* CaLu₂SnO₆ (R3): r2SCAN+D3(BJ) (remark: doubtful) hole effective mass (harmonic mean over directions) 4.363 mₑ
* Li2Ba2ZrS5 (C2/m): TASK hole effective mass (harmonic mean over directions) 0.790 mₑ
* Mg₃BN₃ (P4/mmm): optB88-vdW (remark: doubtful: the gap is so narrow that the bands may be inverted) hole effective mass (harmonic mean over directions) 0.823 mₑ
* ZnCd₂O₃ (Cc): r2SCAN (remark: doubtful: the gap is so narrow that the bands may be inverted) hole effective mass (harmonic mean over directions) 0.170 mₑ
* CsLu₂F₇ (Cmmm): r2SCAN (remark: doubtful: two programs disagree under PBEsol) hole effective mass (harmonic mean over directions) 3.986 mₑ
* LiAgSc₂Te₄ (I-4): M11-L (remark: doubtful) hole effective mass (harmonic mean over directions) 2.934 mₑ
* Sr₂AuO₂Cl (R-3m): PBEsol (remark: doubtful) hole effective mass (harmonic mean over directions) 5.659 mₑ
* PbCdSe2 (R-3m): PBEsol (remark: doubtful: the gap is so narrow that the bands may be inverted) hole effective mass (harmonic mean over directions) 0.410 mₑ
* InGaSSe (Cm): r2SCAN+D4 hole effective mass (harmonic mean over directions) 0.370 mₑ
* MgZnC₂N₄ (R-3m), 1/1 superlattice: PBEsol hole effective mass (harmonic mean over directions) 1.278 mₑ, Voigt–Reuss–Hill shear modulus 28.00 GPa, Hill Young's modulus EH 77.59 GPa, elastic modulus C11 151.4 GPa, elastic modulus C12 59.34 GPa, elastic modulus C13 73.67 GPa
* BaSI (Immm): MVS (remark: doubtful) hole effective mass (harmonic mean over directions) 3.996 mₑ
* GdSeF (P4/nmm): r2SCAN hole effective mass (harmonic mean over directions) 0.413 mₑ, Voigt–Reuss–Hill shear modulus 50.85 GPa, Hill Young's modulus EH 130.0 GPa, elastic modulus C11 162.5 GPa, elastic modulus C12 69.48 GPa, elastic modulus C13 70.59 GPa